When gaseous GeO(OH)2 (name: dihydroxooxogermanium) is calculated with ωB97M-V//ωB97X-D3(BJ), the weight of O-centered 2p orbitals in the vertical-ionization hole orbital is 94 %, the weight of Ge-centered 4p orbitals in the vertical-ionization hole orbital is 4 % and the hole-orbital RMS radius (vertical ionisation) is 1.2 angstrom.

When gaseous SiOI2 (name: diiodooxosilicon) is calculated with ωB97M-V//ωB97X-D3(BJ), the weight of O-centered 2p orbitals in the vertical-ionization hole orbital is 63 %, the weight of I-centered 5p orbitals in the vertical-ionization hole orbital is 35 % and the hole-orbital RMS radius (vertical ionisation) is 2.1 angstrom.

We ran ωB97M-V//ωB97X-D3(BJ) on gaseous AlMe(OMe)2 (name: dimethoxo(methyl)aluminium) and found that its weight of O-centered 2p orbitals in the vertical-ionization hole orbital is 76 %, its weight of H-centered 1s orbitals in the vertical-ionization hole orbital is 15 %, its weight of C-centered 2p orbitals in the vertical-ionization hole orbital is 7 % and its hole-orbital RMS radius (vertical ionisation) is 2.1 angstrom.

When gaseous SiH2(OMe)2 (name: dimethoxysilane) is calculated with ωB97M-V//ωB97X-D3(BJ), the weight of O-centered 2p orbitals in the vertical-ionization hole orbital is 71 %, the weight of H-centered 1s orbitals in the vertical-ionization hole orbital is 20 %, the weight of C-centered 2p orbitals in the vertical-ionization hole orbital is 6 % and the hole-orbital RMS radius (vertical ionisation) is 1.9 angstrom.